Calculated properties

Crystal & Space group & System & Functional & Result \\
\hline
Y8PTe3Se3 & No. 166 & - & r2SCAN+rVV10 & reflectance (450 nm) 25 %; reflectance (550 nm) 40 %; reflectance (633 nm) 47 %; reflectance (650 nm) 48 % \\
LaCuF6 & No. 148 & - & hybrid DFT (HSE06) & calculated least direct gap 4.27 eV \\
KHg2SnBr8 & No. 2 & - & r2SCAN+rVV10 & mean electron effective mass 8.90 m_e \\
Nb3Be2 & P4/mbm & - & DFT (r2SCAN) & resistivity times mean free path along worst axis 10.8 ×10⁻¹⁶ Ω m² \\
CuFeAlSe4 & No. 91 & - & DFT (r2SCAN) & largest spin moment within a sphere 2.41 μB; mean spin splitting in the top 1 eV of filled states 0.025 eV; mean spin splitting in the bottom 1 eV of empty states 0.023 eV; largest spin polarisation of a current 23 %; best other order less best altermagnet 4.6 meV per magnetic atom \\
CaCu2Sn & No. 194 & - & DFT (r2SCAN) & resistivity times mean free path along worst axis 32.3 ×10⁻¹⁶ Ω m² \\
La2Ru2Zn2C & No. 12 & - & DFT (r2SCAN) & volume 19 Å³/atom \\
Y2Pd2Al & Immm & - & DFT (r2SCAN) & absorption of a small sphere in water (400 to 700 nm) 28 μm²/μm³; absorption of a small sphere in water (700 to 1350 nm) 5.0 μm²/μm³ \\
LaIr2SnSb & No. 129 & Sn-119 Mossbauer data & DFT (r2SCAN) & isomer shift against CaSnO3 or SnO2 (Sn) 1.50 mm/s; quadrupole splitting (Sn) 0.66 mm/s; field gradient Vzz (Sn) -8.01 ×10²¹ V/m²; field gradient's asymmetry (Sn) 0.00 \\
Hf3CAs & No. 63 & - & DFT (r2SCAN) & resistivity times mean free path along worst axis 29.4 ×10⁻¹⁶ Ω m² \\
Hf4RuRh3 & No. 139 & - & DFT (r2SCAN) & absorption of a small sphere in water (400 to 700 nm) 17 μm²/μm³; absorption of a small sphere in water (700 to 1350 nm) 7.2 μm²/μm³ \\
Ba6Ge2N & P21/c & - & DFT (r2SCAN) & quadrupole coupling size (N) 0.243 MHz; highest NQR line (N) 0.235 MHz \\
Ca2ScRh4Sb3 & No. 115 & - & DFT (r2SCAN) & elastic constant (C11) 142 GPa; elastic constant (C12) 79.9 GPa; elastic constant (C13) 94.6 GPa; elastic constant (C33) 176 GPa; elastic constant (C44) 24.6 GPa; elastic constant (C66) 54.2 GPa \\
Tl4BiCl7 & C2/m & - & r2SCAN+rVV10 & hole density of states mass 2.5 m_e; effective density of valence states at 300 K 9.9e+19 per cm³; distance to the next valence band 0.31 eV \\
La4AgGeO & No. 63 & - & DFT (r2SCAN) & interband ε2 (3 eV) 9.0; interband ε2 (5 eV) 5.8 \\
Ba2Pd2Ga & C2/c & - & DFT (r2SCAN) & width of hyperbolic range 0.00 eV; mean interband ε2 from 800 to 2500 nm 35 \\